{"formula": "In5AlP6", "sg": "R3", "xc": "HSE06", "calculated band gap [eV]": 1.8}
{"formula": "MgTl2O2", "sg": "R-3m", "xc": "HSEsol", "calculated band gap [eV]": 1.3}